gas-phase dissociative ionization e⁻ + Ti(C5Me5)(OMe) → Ti(C5Me5) + OCH3⁺ (rearranged) + 2 e⁻ | r2SCAN-D4//ωB97X-D3(BJ) (remark: not checked against measurements; a ground state's spin is unsure) | thermochemical threshold at 0 K: 12.32 eV